DFT results

* AlGaScN3 (Imm2), (001) plane strained biaxially by -1%: B1WC theoretical Eg (direct) 3.108 eV
* Pd2Au3 (Immm): DFT (PBEsol) density of states within about 0.2 eV of the Fermi energy 0.419 states/eV per atom
* Ti4N (Cmmm): DFT (r2SCAN) V/N 14.6 Å3/atom
* Ag2ScF5 (Immm), on the lattice of Ag2AlF5: CAM-B3LYP theoretical Eg (direct) 6.646 eV